* TiSiC₂ (P6₃mc), under biaxial strain of +3% in the (0001) plane: DFT-LDA electron effective mass 0.42 m_e
* GaB₅N₆ (P-62m), under biaxial strain of -1.6% in the (11-20) plane: GFN1-xTB (tight binding) (remark: doubtful: it relaxed to a cell whose proportions differ from the given one's by over 8%) electron effective mass 1.22 m_e